- NbIrCo4 (space group F-43m), neutral Nb vacancy (V_Nb), 24-atom cell, from the pure elements: DFT-PBEsol ΔEf 4.60 eV
- LaRh2Zn3 (space group P6/mmm), neutral La-on-Rh antisite defect (La_Rh), 36-atom cell, from the pure elements: DFT-HSE06 (remark: doubtful: it includes the strain energy of another functional's geometry) ΔEf 2.80 eV
- YAl6 (space group P4/nbm), neutral Y-on-Al antisite defect (Y_Al) (5-fold site), 28-atom cell, Al-rich: vdW-DF-C09 (remark: doubtful: it includes the strain energy of another functional's geometry) ΔEf 1.18 eV
- Ca5Bi3O12 (space group P-62m), neutral interstitial Bi (Bi_i), 40-atom cell, from the pure elements: DFT-PBEsol ΔEf -0.29 eV
- Ag7Cu (space group P4/mmm), neutral Ag vacancy (V_Ag) (site 2 of 4), 32-atom cell, Cu-rich: MACE-MPA-0 (machine-learned potential) ΔEf 0.76 eV
- ScIn2Al3N6 (space group Cm), neutral Al-on-In antisite defect (Al_In) (site 1 of 2), 36-atom cell, from the pure elements: SevenNet-l3i5 (machine-learned potential) ΔEf -2.98 eV
- ZrTiPd14 (space group P4/mmm), neutral Pd vacancy (site 5 of 5), 32-atom cell, from the pure elements: DFT-r2SCAN ΔEf 1.60 eV
- YGaO3 (space group C2/c), neutral O vacancy (V_O) (site 1 of 3), 40-atom cell, from the pure elements: MACE-MPA-0 (machine-learned potential) ΔEf 5.41 eV
- B8 AlP, neutral interstitial H (H_i), 48-atom cell, P-rich: DFT (LDA) (remark: doubtful: it includes the strain energy of another functional's geometry) ΔEf 0.55 eV
- MnSnSe4, neutral Se vacancy (V_Se) (next to 1 Mn and 2 Sn) in a sheet, 36-atom cell, from the pure elements: DFT-r2SCAN ΔEf 0.71 eV
- Ti3Ni4Si4 (space group C2/m), neutral Ti vacancy (V_Ti) (13-fold site), 33-atom cell, from the pure elements: optB88-vdW (remark: doubtful: it includes the strain energy of another functional's geometry) ΔEf 3.36 eV
- Ca2Mg3Zn (space group R-3m), neutral O interstitial, 24-atom cell, from the pure elements: DFT-HSE06 (remark: doubtful: it includes the strain energy of another functional's geometry) ΔEf -4.62 eV
- La3IrPd2Sn3 (space group P-62m), neutral interstitial Sn (Sn_i), 27-atom cell, from the pure elements: r²SCAN+SOC (remark: doubtful: it includes the strain energy of another functional's geometry) ΔEf 2.56 eV
- WMo2VTe8 (space group Pmm2), neutral V-on-Te antisite (site 2 of 4), 24-atom cell, from the pure elements: SevenNet-0 (machine-learned potential) (remark: doubtful: it includes the strain energy of another functional's geometry) ΔEf 2.62 eV
- CaLaPTe (space group R3m), neutral La-on-Ca antisite defect (La_Ca), 28-atom cell, from the pure elements: DFT (LDA) (remark: doubtful) ΔEf -0.45 eV
- HfCo2NiSi5 (space group P3m1), neutral Si vacancy (V_Si) (site 4 of 5), 36-atom cell, from the pure elements: PET-MAD-S 1.6 (machine-learned potential) ΔEf 2.86 eV